With LDA (VWN), we obtain for trigonal AlGaScN$_3$ [#156] a calculated E$_{gap}$ of 1.25 eV.